Computed values

Cu₄MoO₅ (I4̄) | r2SCAN | net moment 0.00 μB per atom
LuNi₇O₁₂ (Im3̄) | r2SCAN | net moment 0.35 μB per atom
Mg₃Au₂Al₅ (Cm) | r2SCAN | net moment 0.00 μB per atom
CoWBO₆ (C2) | r2SCAN+U | net moment 0.00 μB per atom
ZrWSe₄ (P2/m) | r2SCAN+rVV10 | net moment 0.00 μB per atom
Li₄NiCuN₂ (P3̄m1) | r2SCAN | net moment 0.13 μB per atom
GeSb₄Se₄ (R3̄m) | r2SCAN+rVV10 | net moment 0.00 μB per atom
NbMnB (P-62m) | r2SCAN | net moment 0.00 μB per atom